Calculations on RhGa$_{2}$In (I$\bar{4}$m2, No. 119) with vdW-DF2 yield an energy of formation of 0.04 eV/atom.